Task: estimate the GGA-PBEsol result for the (101) surface of Sr4Mg3 (I4/mmm) (8.1 Å film).
Answer: mean density of states in a window of roughly ±0.2 eV centred on E_F 1.031 states/eV per atom

Task: estimate the HSEsol result for InAsO4 (indium(III) arsenate) (I41/amd, No. 141).
Answer: theoretical band gap 3.7 eV